Calculated properties

Within r²SCAN molecular dynamics, a PKA on the Al sublattice of aluminum(III) oxide (Al<sub>2</sub>O<sub>3</sub>) (corundum structure, PKA coordinated by 6 O, 190-atom supercell, T = 0 K, recoil direction about 3° from [000-1] and 61° from the direction to a bonded neighbor, impact parameter 0.2 Å with the Al atom 3.8 Å ahead, single trajectory at a PKA energy of 15.7 eV) (remark: an atom ends near the limit at which its site counts as vacant) is found to have a number of Al lattice sites left unoccupied of 0.00 and a number of O lattice sites left unoccupied of 0.00.